## PbLaScO4 [I4mm, no. 107], +3% uniaxial deformation along [001]
PBEsol results
theoretical smallest direct gap: 1.894 eV

## Mo2S3Se [P3m1], -1.5% biaxial strain in the (0001) plane
LAK results
theoretical smallest direct gap: 1.627 eV

## carbon dioxide [P6222, no. 180]
r²SCAN+D3(BJ) results
theoretical smallest direct gap: 7.236 eV

## Mg3H4Se5 [P-3m1, no. 164]
HSE06 results
theoretical smallest direct gap: 3.536 eV